The (010) surface plane of AgAl3Ga4 (C2/m) (5.8 Å film) was studied in r2SCAN+SOC (remark: doubtful: it includes the strain energy of another functional's geometry), where its specific surface energy equals 0.65 J m⁻².
Within SG4, Na substituting for Ti (next to 10 Pd and 4 Ti) in Ti3Pd5 (P4/mmm) (1 in 12) is found to have a D(E) averaged from about 0.4 eV below to about 0.4 eV above EF of 0.816 states/eV per atom.
Within DFT-LDA, Mo2S3Te (Pmc21) (remark: doubtful: it includes the strain energy of another functional's geometry) is found to have an E_f of -0.88 eV atom⁻¹.
As measured, Si0.5Ge0.5 (alloy, amorphous) has an optical gap of 1.43 eV (film, hydrogenated a-Si,Ge:H, about 50 at.% Ge, magnetron sputtered, Tauc plot). GeSi (C2) was studied in r2SCAN meta-GGA, where its calculated band gap equals 0.67 eV.
A neutral As vacancy (site 4 of 4) in Ga8PAs4Sb3 (Cm) (32-atom cell, from the pure elements) was studied in HSE06 hybrid DFT (remark: doubtful: it includes the strain energy of another functional's geometry), where its defect formation energy equals 3.28 eV.
The (110) surface plane of MoNbW2 (F-43m) (9.0 Å film) was studied in HSE06 hybrid DFT (remark: doubtful: it includes the strain energy of another functional's geometry), where its specific surface energy equals 3.33 J m⁻².
The (10-10) surface plane of InPdU (P-62m) (6.2 Å film) was studied in r2SCAN meta-GGA, where its D(E) averaged from about 0.2 eV below to about 0.2 eV above EF equals 0.822 states/eV per atom, its spin polarisation in the vicinity of the Fermi level equals 30.46 % and its highest spin moment of any atom equals 2.884 μB.
Within HSE06 hybrid DFT, the (100) surface of Hf4Ru3Ir (I4/mmm) (6.8 Å film) (remark: doubtful: it includes the strain energy of another functional's geometry) is found to have a specific surface energy of 2.33 J m⁻².
Within OFR2, the neutral Sn vacancy in Sn2TiV5 (P-4m2) (32-atom cell, from the pure elements) (remark: doubtful: it includes the strain energy of another functional's geometry) is found to have a defect formation energy of 3.53 eV.
Within HSE06 hybrid DFT, the neutral Na vacancy in Cd2GaNaO4 (I-42m) (40-atom cell, from the pure elements) (remark: doubtful: it includes the strain energy of another functional's geometry) is found to have a defect formation energy of 4.96 eV.
The (110) surface plane of HfInNiPt (F-43m) (6.8 Å film) was studied in r2SCAN meta-GGA, where its specific surface energy equals 1.48 J m⁻².
Within TM, the (311) surface plane of fcc Ag (12.2 Å film) is found to have a D(E) averaged from about 0.2 eV below to about 0.2 eV above EF of 0.275 states/eV per atom.
A Cd atom occupying a Ga lattice site (site 2 of 3) in As2Ga3In2P3 (Cm) (1 in 9) was studied in OFR2 (remark: doubtful), where its substitutional energy equals 0.91 eV.
Within optB88-vdW, the (010) surface plane of InPRb (C2/m) (8.3 Å film) is found to have a calculated band gap of 0.52 eV.
Within DFT (PBEsol), the neutral Al vacancy (8-fold site) in Al3NiRh2 (P4/mmm) (24-atom cell) is found to have a D(E) averaged from about 0.4 eV below to about 0.4 eV above EF of 0.343 states/eV per atom.
A neutral Al vacancy in CsAlCl4 (Pnma) (24-atom cell) was studied in PBEsol+SOC, where its total spin moment per cell equals 0.999 μB, its highest spin moment of any atom equals 0.372 μB and its largest orbital moment magnitude on any atom equals 0.000 μB.
Co5FeMn (P2/m) was studied in SOGGA (remark: doubtful), where its D(E) averaged from about 0.4 eV below to about 0.4 eV above EF equals 1.308 states/eV per atom, its spin polarisation in the vicinity of the Fermi level equals -34.49 % and its highest spin moment of any atom equals 1.616 μB.
The (100) surface plane of Cd3Se2Te3Zn2 (Imm2) (6.5 Å film) was studied in HSE06 hybrid DFT, where its specific surface energy equals 0.27 J m⁻².
Within r2SCAN+rVV10, the neutral Rb vacancy (site 2 of 2) in Br4KRb2Tl (P2/m) (32-atom cell, from the pure elements) is found to have a defect formation energy of 4.76 eV.
A Sn atom occupying a Nb lattice site in NbO5V (C2/m) (1 in 6) was studied in rVV10, where its calculated occupied-unoccupied gap equals 1.048 eV.
A neutral O interstitial in Pt2Au13 (P-1) (30-atom cell) was studied in TASK, where its D(E) averaged from about 0.4 eV below to about 0.4 eV above EF equals 0.301 states/eV per atom.
Within DFT-LDA, the neutral F vacancy (8-fold site) in CsF6LaPb (P3) (27-atom cell) is found to have a total spin moment per cell of 1 μB and a highest spin moment of any atom of 0.493 μB.
Within SevenNet-0+D3(BJ) (machine-learned potential), the neutral I vacancy (site 2 of 2) in BrI2La (P2_1/m) (32-atom cell, from the pure elements) is found to have a defect formation energy of 2.43 eV.
Within HSE12, the neutral Os vacancy in BaOs4Sb12 (Im-3) (34-atom cell) is found to have a D(E) averaged from about 0.4 eV below to about 0.4 eV above EF of 0.248 states/eV per atom.